Calculated properties

Ca2NiPtN (P4/mmm, tetragonal) was studied in r2SCAN meta-GGA, where its dNN(Ni–N) equals 1.76 Å, its dNN(Ca–N) equals 2.48 Å and its dNN(Ca–Pt) equals 3.04 Å.